Calculated properties

Crystal	Symmetry	Case	Functional	Remark	Phonon frequency at the scattering resonance [THz]
zinc-blende GaAs	F-43m	interstitial Fe, neutral, 2 unpaired electrons	r2SCAN + T-matrix	not checked against measurements; leaves out scattering by the defect's spin or reorientation	3.6
cubic diamond (carbon)	-	As substitutional, charge state +1	PBEsol (partly with r2SCAN force constants) + T-matrix	not checked against measurements; from a small supercell, whose images affect the defect strongly	8.7
InP (indium phosphide)	-	H interstitial, charge state +1	HSE06 (partly with r2SCAN force constants) + T-matrix	not checked against measurements; the defect's scattering is probably a little low; a weak resonance can come from the cell's size; rough, as an atom is too loosely held to be harmonic	1.3
zinc blende GeSi	F-43m, cubic	P interstitial, ordered structure, +1 charge state	PBEsol (partly with r2SCAN force constants) + T-matrix	not checked against measurements; from a small supercell, whose images affect the defect strongly; the real, disordered material conducts heat much less well; the force constants are rough	1.9
4H-silicon carbide	-	Sn incorporated on the C sublattice, 4H polytype, +2 charge state at the carbon h site	r2SCAN + T-matrix	not checked against measurements; the defect's scattering is probably a little low; a weak resonance can come from the cell's size; rough, as its electronic state depends on the k-points	2.9
Si (silicon)	-	Gd substitutional, q = +1, Gd displaced from the lattice site after relaxation	HSE06 (partly with r2SCAN force constants) + T-matrix	not checked against measurements; from a small supercell, whose images affect the defect strongly	1.4
beta-silicon nitride	-	In incorporated on the Si sublattice, charge state -3, In relaxed off-center, resembling an interstitial–vacancy pair	r2SCAN + T-matrix	not checked against measurements; the defect's scattering is probably a little low; a weak resonance can come from the cell's size; this method makes the pure crystal's conductivity far too high	2.6
bromellite (beryllium oxide)	-	Cl incorporated on the O sublattice, charge state +1	HSE06 (partly with r2SCAN force constants) + T-matrix	not checked against measurements; the defect's scattering is probably a little low; a weak resonance can come from the cell's size	7.7